Q: What does r2SCAN+rVV10 give for the reaction [C4H9O3P]H* + MoCl5 → [C4H9O3P]MoCl4* + HCl at a full inhibitor layer of butylphosphonic acid (bound by BuPO3H2 → PC4H10O3* + ½ H2; 5.2 per nm²) on bare TaN(100), cubic phase, distorted (supercell area of 1.54 nm²) (remark: the ideal slab's distortion is peculiar to this cell)?
A: The Bader charge of the reacting O atom at the transition state is -1.52 e, the Bader charge of the reacting H atom at the transition state is 0.40 e, the Bader charge of the reacting Mo atom at the transition state is 1.79 e and the Bader charge of the reacting Cl atom at the transition state is -0.35 e.